Calculations on InTe-II with r2SCAN+D4 (remark: the same as without the splitting, since it is a metal in r²SCAN+D4) yield a highest Γ-point phonon frequency including LO-TO splitting of 86.1 cm^-1.